DFT results

LAK + defect scattering theory run on NiSi2 (space group Fm-3m), added Co atom, having taken the site of one Ni, which it pushed off (remark: not checked against measurements; the real crystal may never be dilute in its defects; less reliable, as a host atom has left its site) finished: dρ_0/dc (c → 0) = 13.3 μΩ cm per at.%
RPBE + defect scattering theory run on HfSi2 (space group Cmcm), Cl on Si's site near Si on Hf's site (remark: not checked against measurements) finished: average residual resistivity per at.% over crystal directions, dilute limit = 44.3 μΩ cm per at.%